Simulation summary

[BEEF-vdW] Ti₄FeCoIn₂ [P1̄] (remark: doubtful: it includes the strain energy of another functional's geometry): energy of mixing from Ti2CoIn and Ti2FeIn in the C2/m structure = 3.293 meV/atom